Computed values

## Y4GaAl [C2/c]
DFT-r2SCAN results
mean Y Bader volume: 23.0 Å3
mean Ga Bader volume: 33.0 Å3
mean Al Bader volume: 43.3 Å3

## orthorhombic Ga8Ir3Sr3 [No. 71]
DFT-r2SCAN results
mean Sr Bader volume: 17.8 Å3
mean Ir Bader volume: 23.3 Å3
mean Ga Bader volume: 19.2 Å3

## tetragonal Ga2CuIr4Mn [No. 123]
DFT-r2SCAN results
mean Mn Bader volume: 9.0 Å3
mean Ir Bader volume: 17.5 Å3
mean Cu Bader volume: 9.6 Å3
mean Ga Bader volume: 9.8 Å3

## YSc4Hf [Amm2]
DFT-r2SCAN results
mean Y Bader volume: 30.1 Å3
mean Sc Bader volume: 18.9 Å3
mean Hf Bader volume: 44.1 Å3